| formula | space group | case | method | remark | result |
|---|---|---|---|---|---|
| isolated neutral O–Pb atom pair | - | lowest state found, referenced to the free atoms | scalar-relativistic r2SCAN | not checked against measurements; lacks spin-orbit coupling, which matters here | pair interaction energy at an interatomic distance of 0.9 Å 126.3 eV; pair interaction energy at an interatomic distance of 1 Å 79.01 eV; pair interaction energy at an interatomic distance of 1.1 Å 48.39 eV; pair interaction energy at an interatomic distance of 1.2 Å 27.78 eV; pair interaction energy at an interatomic distance of 1.3 Å 14.42 eV; pair interaction energy at an interatomic distance of 1.4 Å 5.974 eV |
| ferroelectric o-phase (Pca21) Hf0.5Zr0.5O2 (001) layer between two grounded Ta-terminated TaN (111) contacts | - | 6-cation-layer ordered-alloy film, NaCl-type TaN coherently strained to it, single domain, atomically abrupt interfaces, cubic fluorite as the polarization reference | r2SCAN+rVV10 | not checked against measurements; the film is so thin that its interfaces distort its middle; an electrode reconstructed | normalized out-of-plane polarization P/P_bulk in the middle of the film 115 % |
| splitting of chemisorbed SiI2 into adsorbed SiI and an iodine adatom on Si-terminated C54-type TiSi2(111) | - | - | rev-vdW-DF2 | - | silicon-iodine distance in the activated complex (bond being broken) 3.45 angstrom; imaginary frequency of the transition state (magnitude, rigid slab) 56 cm^-1; net Bader charge of the adsorbate at the transition state -0.52 e; ZPE difference between transition state and initial state -0.01 eV |
| conversion of HF and SiCl(OH)2(OSiH3) to HCl and SiF(OH)2(OSiH3) in an aqueous medium | - | 1 mol dm⁻³ in pure water, undissociated forms, no explicit solvent | r2SCAN-D4/SMD//B3LYP-D4 | checked against only a few measurements; the continuum hydrates HF too weakly | ΔG at 25 °C -46.5 kJ mol⁻¹ |
| α-Al2O3 | R-3c | In on Al's site, charge -1, spin 1/2, about C3 symmetry, nucleus: O with 3 Al at 1.82 to 1.93 Å and 1 In at 2.34 Å, 2.34 Å from the atom with the most spin, mean of 3 alike | PBEsol on HSE06 geometries | this charge is never the stable one | isotropic part of the ¹⁷O hyperfine tensor -36.1 MHz; ¹⁷O anisotropic HFCC A_aniso (A∥ = A_iso + 2A_aniso) -3.19 MHz; eQV_zz/h at the ¹⁷O nucleus 2.21 MHz; site spin magnetisation (Voronoi-cell integration) 0.026 electrons |
| La2O3 | P-3m1, no. 164 | A-type structure, in tension along [10-10], other stresses relaxed | r²SCAN | - | volume change at 15% tensile strain 5.7 %; volume change at 17.5% tensile strain 7.0 %; volume change at 20% tensile strain 8.1 %; volume change at 22.5% tensile strain 9.0 %; volume change at 24% tensile strain 9.1 %; volume change at 25% tensile strain 9.2 % |
| Si(100)-(2×1), with one H on each dimer atom | - | Al atom (in C2H6Al; bonded to 2 C, and to Si of the surface) of the adsorbed product of the step Si-H* + AlMe3 → Si-AlMe2* + CH4, coverage 0.85 per nm² | PBEsol ΔSCF on r2SCAN+rVV10 geometries | not checked against measurements; the product may have lower forms | XPS chemical shift of Al 2p3/2 with respect to Al bound to 3 C in gaseous trimethylaluminium -1.32 eV |
| Al2Au | Fm-3m, no. 225 | Au-on-Al antisite (Au(Al)) | r2SCAN + defect scattering theory | not checked against measurements; spin-orbit coupling would change it | specific residual resistivity (dilute limit) 5.17 μΩ cm per at.% |